DFT results

Within r²SCAN, a W vacancy defect paired with H in an interstitial position (Vac_W–Hᵢ) in 2H-WSe₂ (2H polytype, at the measured lattice, charge +1, atom: Se with 1 H at 1.49 Å and 2 W at 2.56 Å, 1.5 Å from the defect) (remark: the ground state's spin is unsure) is found to have a net Bader charge on Se in the ground state of -0.15 e and a Bader charge difference Δq of Se (defective minus pristine crystal) of 0.39 e.